DFT results

Calculations on the (010) surface of W3Ag (space group Cmmm) (4.4 Å film) with r2SCAN+rVV10 (remark: doubtful: it includes the strain energy of another functional's geometry) yield a surface energy of 2.67 J/m².
With RPBE, we obtain for a (110)-oriented Al2CoCu surface (space group P4/mmm) (4.0 Å slab) (remark: doubtful: it includes the strain energy of another functional's geometry) a surface energy of 1.37 J/m².
Calculations on a (10-10)-oriented GaScN2 surface (space group R-3m) (5.4 Å slab) with PET-OMat-S (machine-learned potential) (remark: doubtful: the cells may differ in a second way, such as a distortion that only some of them made, so their differences needn't come from the stated change) yield a surface energy of 1.25 J/m².
With rigid-ion Morse (force field), we obtain for the (010) surface of SnSiO4 (space group Cmmm) (9.7 Å film) a surface energy of 2.02 J/m².
With DFT-LDA, we obtain for the (11-20) surface of ZnSiPAs (space group R3m) (5.7 Å film) a surface energy of 0.88 J/m².
With WC, we obtain for the (11-20) surface of In3NPSb (space group P3m1) (6.1 Å film) (remark: doubtful: it includes the strain energy of another functional's geometry) a surface energy of 0.47 J/m².
Calculations on a (10-10)-oriented Ta2HfO6 surface (space group P-3m1) (12.6 Å slab) with r2SCAN meta-GGA (remark: doubtful: it includes the strain energy of another functional's geometry) yield a surface energy of 0.59 J/m².
With DFT-LDA, we obtain for a (010)-oriented Ge3SSeTe surface (space group Cm) (4.0 Å slab) (remark: doubtful: it includes the strain energy of another functional's geometry) a surface energy of 0.38 J/m².